Simulation summary

compound	space group	functional	result
Sr3Al3N5	P-1	r²SCAN	mean Bader basin volume (Sr) 17.5 Å³; mean Bader basin volume (Al) 4.0 Å³; mean Bader basin volume (N) 19.3 Å³
La6Ge2RuS14	P3	r²SCAN	electron mass (in the ab plane) 2.4 m_e; electron mass (along c) 0.88 m_e
yttrium cobalt antimonide (Y12Co5Sb)	Immm	r²SCAN	states at Fermi level with spin-orbit coupling 0.54 per eV per atom
C10H10FNO3S	P-1	r2SCAN+rVV10	nearest neighbours (H–N) 1.03 Å; nearest neighbours (C–H) 1.08 Å; nearest neighbours (C–O) 1.21 Å; nearest neighbours (C–F) 1.35 Å; nearest neighbours (C–C) 1.38 Å; nearest neighbours (O–S) 1.52 Å
SrCaAg10 intermetallic	Pmmm	r²SCAN	colour CIELAB (L*) 93; colour CIELAB (a*) 0.00; colour CIELAB (b*) 5; colour CIELAB (C*) 5
MnFe3 intermetallic	Pm-3n	r²SCAN	permittivity at 633 nm (ε1) -5.9; permittivity at 633 nm (ε2) 27
cesium cadmium manganese bromide (Cs3Cd2MnBr9)	P-3m1	r2SCAN+U+rVV10	electron density of states mass 0.23 m_e; effective density of conduction states at 300 K 2.8e+18 per cm³; distance to the next conduction band of its spin 1.71 eV; hole mass 0.69 m_e; hole density of states mass 1.4 m_e; effective density of valence states at 300 K 4.3e+19 per cm³
Fr3(B12H12)Br	R-3m	r²SCAN	energy above hull 0.0 meV/atom; density 3.74 g/cm³; formation energy with spin-orbit coupling -0.532 eV/atom
magnesium tantalum cobalt antimonide (MgTa2Co3Sb3)	Cc	r2SCAN shifted to the HSE06 gap	computed onset above band gap 0.30 eV; onset of direct absorption at 10 per μm 2.14 eV; direct absorption at 589 nm 8.0 per μm; efficiency of an ideal solar cell 0.5 μm thick by direct absorption 22.2 %
strontium cobalt tantalum oxide (SrCoTaO5)	C2/c	HSE	sizes of the largest moments within atomic spheres (Co) 2.93 μB; sizes of the largest moments within atomic spheres (O) 0.17 μB
Y2Ni4RhGa3 intermetallic	P-4m2	r²SCAN	nearest neighbours (Ni–Ga) 2.37 Å; nearest neighbours (Ni–Rh) 2.48 Å; nearest neighbours (Y–Ni) 2.89 Å
LiSn2SeS3	R-3m	r²SCAN	interband ε2 (0.5 eV) 3.0; interband ε2 (0.75 eV) 2.5; interband ε2 (1 eV) 0.78; interband ε2 (1.25 eV) 0.15; interband ε2 (1.5 eV) 0.00; interband ε2 (2 eV) 0.18